Simulation summary

crystal, symmetry, case, theory, remark, substitution energy [eV]
ordered YTe₀.₅S₀.₅, #194, "Se substituting for S, 1/8 substitution", HSE06, -, 0.49
Hf2 S4 Se2 Zr1, #1, "Sb substituting for Zr, 1/4 substitution", BEEF-vdW, -, 4.36
B2 PdIn, -, "Mo substituting for In, 1/16 substitution", r²SCAN+rVV10, -, 2.31
As1 S2, #4, "Co substituting for S (site 3 of 8), 1/16 substitution", OFR2, doubtful: it includes the strain energy of another functional's geometry, 1.38